Calculated properties

formula; symmetry; system; theory; remark; result
WHfSi2; P21/m, no. 11; -; PET-OMat-S (machine-learned potential); without LO-TO splitting; highest phonon wavenumber at q = 0 (without LO–TO splitting) 441 cm-1
TiTa2C2; Immm; -; r2SCAN; -; minimum optical phonon frequency ω_min at the Γ point (imaginary modes negative) 152.2 cm-1
NbAgCo4; F-43m, no. 216; -; PBEsol+DMFT; -; "largest paramagnetic-state d-shell local moment at long times 0.441 Bohr magnetons; largest instantaneous d-electron local moment 1.759 Bohr magnetons; mass enhancement m*/m 1.737"
Tl2PbI2Cl2; Cm, no. 8; -; MVS; -; CBM effective mass 0.79 m₀
Rb2NaIrO6; Fm-3m, no. 225; -; evGW0@PBEsol; -; calculated energy gap 1.9 eV
InGa2BSb3P; Cm, no. 8; -; r2SCAN; -; ΔE_f 0.0 eV atom⁻¹
VNi2Si2; I4/mmm, no. 139; -; HSE06; -; ΔE_f -0.5 eV atom⁻¹
BaAu2Ni; R-3m, no. 166; -; HSE12s+SOC; -; "DOS near E_F (about ±0.2 eV) 0.490 states/eV per atom; average Fermi velocity 3.215 10⁵ m/s"
AgZnVO4; I-4, no. 82; -; PBEsol; -; "elastic stiffness constant C33 85.34 GPa; elastic stiffness constant C44 18.78 GPa; Hill-averaged Poisson ratio 0.388; longitudinal wave speed c_L in a polycrystal 4.302 km/s; aggregate shear-wave velocity V_S 1.840 km/s; Debye temperature from elastic wave velocities 251.4 K"
ZrTa2C; Cmmm, no. 65; (001) plane strained biaxially by +2%, remaining dimensions unchanged; r2SCAN; without LO-TO splitting; highest phonon wavenumber at q = 0 (without LO–TO splitting) 722 cm-1
TiMo5Ge2; P-4m2, no. 115; -; PBEsol; -; "elastic stiffness constant C33 435.3 GPa; elastic stiffness constant C44 114.0 GPa; Hill-averaged Poisson ratio 0.273; longitudinal wave speed c_L in a polycrystal 6.566 km/s; aggregate shear-wave velocity V_S 3.667 km/s; Debye temperature from elastic wave velocities 495.6 K"
Li2GeTe3; Imm2, no. 44; -; HSE06; without LO-TO splitting; highest phonon wavenumber at q = 0 (without LO–TO splitting) 334 cm-1